Simulation summary

According to PBEsol+DMFT, ScNb3C2P2 (space group P3m1) has a computed band gap of 0.0 eV. According to PBEsol+SOC, Co2Ag3Al3 (space group P4/mmm) (at 5 GPa) has a computed band gap of 0.0 eV. According to GW (G0W0 from r2SCAN), BaCuBiS3 (space group P21/m) (+0.75% uniaxial strain along [010]) has a computed band gap of 1.4 eV. At the hybrid DFT (HSE06) level, Re3TiS4Te4 (space group R3m) shows a computed band gap of 0.0 eV. According to HSE03, La4MnPdN4 (space group Cmmm) has a computed band gap of 0.0 eV. According to SCAN+rVV10, Hf2VSi2 (space group P4/mbm) has a computed band gap of 0.0 eV. At the r2SCAN+SOC level, V2CTe (space group P6_3/mmc) shows a computed band gap of 0.0 eV. According to r2SCAN+rVV10, PtSSe (space group P3m1) (+3% biaxial strain in the (0001) plane, other dimensions held) has a computed band gap of 0.3 eV.